{"compound": "Ga2AlAsTeS2", "space_group": "Cm", "method": "MACE-MPA-0 (machine-learned potential)", "volume [Å³/atom]": 25}
{"compound": "Au2Ag8InSn", "space_group": "P-1", "method": "PET-MAD-S 1.6 (machine-learned potential)", "volume [Å³/atom]": 18}
{"compound": "BaZn3Ga", "space_group": "I4mm", "method": "r²SCAN", "volume [Å³/atom]": 22}
{"compound": "TaNi5", "space_group": "C2/m", "method": "GGA-PBEsol", "volume [Å³/atom]": 11}
{"compound": "CaHfNi2", "space_group": "P4/mmm", "method": "GGA-PBEsol", "volume [Å³/atom]": 17}
{"compound": "Sc6MnGa5", "space_group": "Immm", "method": "r²SCAN", "volume [Å³/atom]": 18}
{"compound": "La4SnPb3O4", "space_group": "I4mm", "method": "SevenNet-0 (machine-learned potential)", "volume [Å³/atom]": 25}
{"compound": "Pd2AgGa", "space_group": "P4/mmm", "method": "GGA-PBEsol", "volume [Å³/atom]": 15}